Simulation summary

Within r²SCAN, Co0.63Ni0.23Nb0.14 amorphous alloy (remark: a learned potential made the glass) is found to have a mass density of 8.93 g/cm3.
Within r2SCAN+rVV10, a-S0.39As0.37Se0.24 (remark: a learned potential made the glass) is found to have a mass density of 3.53 g/cm3.